DFT results

## AgIn$_{3}$As$_{2}$Se$_{2}$ (space group P$\bar{4}$m2)
r²SCAN+rVV10 results
E$_{f}$: -0.42 eV/atom

## Nb3Te4 (space group P63/m)
GGA-PBEsol results
E$_{f}$: -0.50 eV/atom